Calculated properties

Compound, System, Functional, Remark, Binding energy (positive if bound) relative to interstitial F 4.5 Å into the β-Ga2O3 (Fermi level at the CBM of β-Ga2O3) [eV]
O vacancy plus F close to the interface between amorphous Al₂O₃ and β-phase Ga₂O₃(-201), 0.7 Å into the amorphous Al2O3 from interface 2, HSE06 hybrid DFT, one site in one model; not checked against measurements, 3.21